Calculated properties

At the DD-PBE0 on HSE06 geometries level, a Ga dopant on a Zr site adjacent to a C dopant on an O site in monoclinic ZrO2 in P21/c (charge +2, spin 1/2, on the O site with 3 Zr at a mean 2.09 Å, about C1 symmetry, nucleus: Zr with 7 O at 2.05 to 2.28 Å, 3.11 Å from the atom with the most spin) (remark: the isotropic part is numerically unsure by about 3 MHz; the isotropic part lacks core polarization) shows an a_iso(⁹¹Zr) of -11.0 MHz. At the HSE06 level, a P dopant on a Si site adjacent to an Al dopant on a Si site in ZrSiO4 in I41/amd (charge +1, spin 1/2, about Cs symmetry, nucleus: Zr with 8 O at 2.07 to 2.30 Å, 2.23 Å from the atom with the most spin) (remark: the isotropic part is numerically unsure by about 3 MHz; the isotropic part lacks core polarization) shows an a_iso(⁹¹Zr) of 8.36 MHz.